DFT results

Fr2HgF4 in I4/mmm was studied in hybrid DFT (HSE06), where its calculated min. direct gap equals 5.12 eV, its calculated Eg (with SOC) equals 3.58 eV and its calculated smallest direct gap including spin–orbit coupling (SOC) equals 4.94 eV. Within hybrid DFT (HSE06), Cm(OH)2Br in P21/m is found to have a calculated min. direct gap of 5.48 eV and a calculated Eg (with SOC) of 5.09 eV. BaCuScTe2S in Cmcm was studied in hybrid DFT (HSE06), where its calculated min. direct gap equals 1.50 eV, its calculated Eg (with SOC) equals 0.86 eV and its calculated smallest direct gap including spin–orbit coupling (SOC) equals 1.39 eV. Li2VBr2Cl2 in Cmmm was studied in hybrid DFT (HSE06), where its calculated min. direct gap equals 4.32 eV.